Calculated properties

Q: What does HSE06 give for IrCo4Ag3(11-20) surface (P3m1, trigonal) (4.0 Å slab)?
A: The work function is 4.2 eV.

Q: What does r²SCAN give for the (11-20) surface of YNiCuZn (R3m) (8.3 Å film)?
A: The work function is 4.0 eV.

Task: estimate the HSE06 result for Pt7Ag5(100) surface (P2/m, monoclinic) (17.8 Å slab).
Answer: work function 5.2 eV

Task: estimate the PBEsol result for FeCoNi(110) surface (P4/mmm, tetragonal) (5.2 Å slab).
Answer: work function 4.8 eV